First-principles data

compound, symmetry, theory, result
orthorhombic C16H14O6, Pba2, r²SCAN+rVV10 shifted to the HSE06 gap, refractive index at long wavelengths 1.89; electronic permittivity 3.58; refractive index at 589 nm 2.00; birefringence at long wavelengths 0.370; birefringence at 589 nm 0.467; Abbe number 9.1
rhombohedral Ag3TeSe, R32, r2SCAN, resistivity times mean free path along worst axis 313 ×10⁻¹⁶ Ω m²
orthorhombic MgCd2ZnO4, Imma, r2SCAN, bulk modulus 161 GPa
Sr2LaPaS6, R3, r²SCAN+rVV10, mean Bader basin volume (Sr) 20.2 Å³; mean Bader basin volume (La) 21.4 Å³; mean Bader basin volume (Pa) 18.8 Å³; mean Bader basin volume (S) 34.1 Å³
V2Ni3Ga, Cmmm, r2SCAN, site moments (V) 1.23 μB
triclinic BaMnP2O7, P-1, r²SCAN+U, elastic constant (C24) 6.2 GPa; elastic constant (C25) 12.6 GPa; elastic constant (C26) 0.7 GPa; elastic constant (C34) 5.2 GPa; elastic constant (C35) -10.2 GPa; elastic constant (C36) 5.4 GPa
trigonal La3SbTe2, P-3m1, r²SCAN+rVV10, volume 34 Å³/atom
monoclinic K2LiVBr6, C2/m, r²SCAN+U+rVV10 shifted to the HSE06 gap, onset of direct absorption at 1 per μm 2.82 eV; calculated onset above band gap 0.07 eV; onset of direct absorption at 10 per μm 3.28 eV; direct absorption at 589 nm 0.00 per μm; efficiency of an ideal solar cell 0.5 μm thick by direct absorption 6.2 %